First-principles data

* wurtzite ZnO in P63mc, +2.25% shear strain between [0001] and [1-100]: HSE06 theoretical smallest valence-to-conduction band gap at the same k-point 2.485 eV [experiment: unstrained ZnO (P63mc): band gap = 3.37 eV (300 K)]
* Mg₂AgInS₄ in #8: PBEsol theoretical smallest valence-to-conduction band gap at the same k-point 0.584 eV
* Sn₃S₂I₂ in #12: LDA theoretical smallest valence-to-conduction band gap at the same k-point 0.615 eV
* Si₅GeSn₄ in #119: LDA theoretical smallest valence-to-conduction band gap at the same k-point 0.312 eV